AgAu5Zn3Ga6 (No. 157), middle pair
functional: r2SCAN+SOC
density of states within about 0.4 eV of the Fermi level: 0.341 states/eV per atom

RuNiSi (Pnma), (001) surface, 10.4 Å film
functional: v2-sregTM
work function: 4.8 eV

NaB6C (No. 38)
functional: AM05
remark: doubtful: it includes the strain energy of another functional's geometry
energy of formation: -0.1 eV/atom

Mo2S3Te (P2/m), neutral H interstitial, 24-atom cell, from the pure elements
functional: r2SCAN+D3(BJ)
defect formation energy: 1.3 eV